| Formula | System | Functional | Remark | out-of-plane electric field in the film (negative when opposite to the polarization) [MV/cm] |
|---|---|---|---|---|
| shorted metal/ferroelectric/metal capacitor with a tetragonal PbTiO₃ (001) film (space group P4mm) between a SrO-ended SrRuO₃(001) bottom contact and an Au(001) top contact | 17 cation planes thick, ending in TiO2, cubic perovskite SrRuO3 and fcc Au strained to fit the film, abrupt single-domain model, polarized away from the top interface, reached by spontaneous reversal from the opposite polarity | RPBE on r2SCAN+rVV10 geometries | not checked against measurements; the top electrode is strained by up to 5.7%; sensitive to the k-mesh; carriers spilled into the film in r2SCAN+rVV10, so barriers and fields reflect a pinned band edge, not the interface | -3.4 |
| orthorhombic (Pca2_1) Hf₀.₅Zr₀.₅O₂(001) ferroelectric capacitor with Ta-terminated TaN(111) electrodes at zero bias | 8 cation planes thick, ordered alloy, rock-salt TaN strained to fit the film, abrupt single-domain model, polarization counted from cubic fluorite, with 1/2 O removed and 1/2 N added for each outermost cation at its top interface, polarized toward the top interface | TASK on r2SCAN+rVV10 geometries | not checked against measurements; an electrode reconstructed; a band edge is near the Fermi level in r2SCAN+rVV10, so carriers may spill into the film | -6.0 |